Calculated properties

We ran r2SCAN on AlZr<sub>2</sub>C MAX phase (0001) and found that its surface energy is 1.90 J/m².
We ran r2SCAN on Fe<sub>4</sub>MnSiB<sub>2</sub> (0 0 1) (I4/mcm) and found that its surface energy is 2.45 J/m².